First-principles data

[RPBE] diffusion of the pair of substitutional Al and a vacancy on Ta sites along the (10-13) twin boundary in WC-type TaN (remark: not checked against measurements; not relaxed in its magnetic state): minimum migration barrier over directions, relative to the bulk value = -0.86 eV, migration barrier in the easiest direction minus the bulk's, plus the segregation energy = -3.32 eV
[r2SCAN meta-GGA] diffusion of the interstitial H along the Σ7 (321)[-111] symmetric tilt grain boundary in diamond-cubic Si, charge state q = 0 (remark: not checked against measurements; a filled level lies in the conduction band, so the defect's own charge may not be the cell's): minimum migration barrier over directions, relative to the bulk value = 0.61 eV, migration barrier in the easiest direction minus the bulk's, plus the segregation energy = -0.40 eV